First-principles data

- Hf3Ge2 [P4/mbm], (100) surface, 10.6 Å film: DFT (PBEsol) surface energy 2.39 J/m²